crystal	case	theory	remark	lower limit of log10 of the uptake rate on W(110) over that on Si3N4 (150 °C)	lower limit of log10 of the uptake rate on W(110) over that on Si3N4 (250 °C)	lower limit of log10 of the uptake rate on W(110) over that on Si3N4 (350 °C)	upper limit of log10 of the uptake rate on W(110) over that on Si3N4 (150 °C)	upper limit of log10 of the uptake rate on W(110) over that on Si3N4 (250 °C)	upper limit of log10 of the uptake rate on W(110) over that on Si3N4 (350 °C)
bare W(110) versus amorphous Si3N4 with 4.3 NH2 and 4.3 NH per nm²	initial uptake of HfCl4 after the inhibitor 1,3-dimethylimidazol-2-ylidene (100 Pa; a full layer wherever it stays), precursor at 10 Pa	transition-state theory on optB88-vdW//r2SCAN+rVV10 (no better than guessing on published processes)	r2SCAN+rVV10 missed its lab check on sticking probabilities; first steps on ideal surfaces, not a film's selectivity; one patch of a glass that a learned potential made; the limits are for a further step that takes 1 s or no time; the slab has a lower form; this approach missed its lab check on selectivity; uptake on Si3N4 may be too high; uptake on W(110) is rough	-15.5	-15.9	-16.2	-5.6	-5.4	-5.2